First-principles data

an extra Pt atom in hydrogenated amorphous silicon carbonitride (SiCN:H) with 39% H, mean over cells' lowest sites by HSE06 on r2SCAN geometries (remark: not checked against measurements; the glass is a bond-switching model) → E(+2/0) - E_VBM 0.97 eV, E(0/-1) - E_VBM 3.68 eV
4H-SiC (P63mc), S on C's site next to a vacancy of Si, in its lowest form at each charge by HSE06 (remark: the spin is unsure; its two charges lie on unlike sites or axes; not checked against measurements) → E(+1/0) - E_VBM 1.34 eV, linear pressure coefficient of ε(+1/0) − E_VBM -5 meV/GPa, pressure dependence of the (+1/0) level depth below E_C, d(E_C − E_T)/dP 7 meV/GPa
HfZrO4 (Pc), Sr on Hf's site next to interstitial H, an ordered alloy, in its lowest form at each charge by DD-r2SCAN (remark: not checked against measurements) → E(-1/-3) - E_VBM 4.42 eV, linear pressure coefficient of ε(-1/-3) − E_VBM 8 meV/GPa, pressure dependence of the (-1/-3) level depth below E_C, d(E_C − E_T)/dP 6 meV/GPa
zircon (ZrSiO₄), V_O defect, spin-polarized, total moment 1 μB at charge state +1 and 0 μB at charge state 0 by r2SCAN (remark: one charge is never the lowest (negative U); this method missed its lab check) → E(+1/0) - E_VBM 2.24 eV, E_CBM - E(+1/0) 3.00 eV
monoclinic ZrO2 (P21/c), interstitial C, net spin 1 μB at charge -3 and 0 μB at charge -4, in a metastable form at charge -3 by r2SCAN (remark: one charge is never the lowest (negative U); the same atoms are lower as another defect; this method missed its lab check) → E(-3/-4) - E_VBM 2.74 eV, E_CBM - E(-3/-4) 1.41 eV
ceria (CeO₂), Pdᵢ defect by r2SCAN with HSE06 band edges (remark: a lower state may be missing; less sure for a partly filled d or f shell; r2SCAN misplaces the host's 4f levels; an unsure finite-size correction; a charge may not be stable; the host's gap may be too narrow) → E(+4/+3) - E_VBM 1.17 eV, E_CBM - E(+4/+3) 2.46 eV
CaF₂ (Fm3̄m), La_Ca-Fᵢ complex, minimum-energy configuration at every charge state by DD-r2SCAN (remark: not checked against measurements) → E(+1/0) - E_VBM 3.30 eV, linear pressure coefficient of ε(+1/0) − E_VBM -14 meV/GPa, pressure dependence of the (+1/0) level depth below E_C, d(E_C − E_T)/dP 85 meV/GPa
GaP, N_P-Si_Ga complex, minimum-energy configuration at every charge state by HSE06 (remark: the pair may not be bound; not checked against measurements) → E(+1/0) - E_VBM 1.75 eV, linear pressure coefficient of ε(+1/0) − E_VBM 10 meV/GPa, pressure dependence of the (+1/0) level depth below E_C, d(E_C − E_T)/dP -29 meV/GPa
α-quartz SiO₂, P_Si-P_Si complex, M_tot = 1 μ_B at q = -1, M_tot = 0 μ_B at q = -2, metastable state at q = -1 by DD-r2SCAN (remark: one charge is never the lowest (negative U)) → E(-1/-2) - E_VBM 7.41 eV, E_CBM - E(-1/-2) 3.17 eV
monoclinic As₂Se₃, Co_As defect, site 4e (3 × Se, mean bond length 2.42 Å) by HSE06 (remark: less sure for a partly filled d or f shell; this method missed its lab check) → E(0/-1) - E_VBM 0.43 eV, E_CBM - E(0/-1) 1.60 eV
bixbyite In₂O₃ (Ia3̄), Mo_In-V_In complex, at In sites with 6 O neighbors (average 2.19 Å) and 6 O neighbors (average 2.19 Å), spin moment 1 μB in the +3 charge state and 0 μB in the +2 charge state by HISS (remark: one charge is never the lowest (negative U); this method missed its lab check) → E(+3/+2) - E_VBM 1.92 eV, E_CBM - E(+3/+2) 1.63 eV
m-HfO₂, N_O-Sr_Hf complex, minimum-energy configuration at every charge state by r2SCAN (remark: not checked against measurements) → E(+3/+2) - E_VBM 0.33 eV, linear pressure coefficient of ε(+3/+2) − E_VBM -7 meV/GPa, pressure dependence of the (+3/+2) level depth below E_C, d(E_C − E_T)/dP 12 meV/GPa